Within HSE06 on r2SCAN geometries, cubic silicon (Si) (Fd-3m, No. 227) (under (111)[-1-12] shear, all other stress components relaxed) (remark: the same calculation in r2SCAN missed its lab check; a rough estimate, from a coarse k-mesh; in r2SCAN an instability sets in before the peak) is found to have an ideal shear strength (estimated at the r2SCAN peak strain) of 14.7 GPa. Within transition-state theory on ωB97M-V//r2SCAN+rVV10, the reaction C4H11O3Si* + H* → Si(nBu)(OH)3 at a full inhibitor layer of butyltrihydroxysilane (bound by Si(nBu)(OH)3 + H* → SiC4H11O2* + H2O; 2.8 per nm²) on a-SiO2 (4.1 OH/nm²) (surface cell area 1.45 nm²) (remark: r2SCAN+rVV10 missed its lab check on layers' densities and losses; one patch of a glass that a learned potential made; the slab has a lower form) is found to have an EA (Arrhenius) for volatile product desorption at 250 °C of 1.31 eV and a log10 of the first-order rate constant for desorption of the gaseous product in s⁻¹ at 250 °C of 6.7.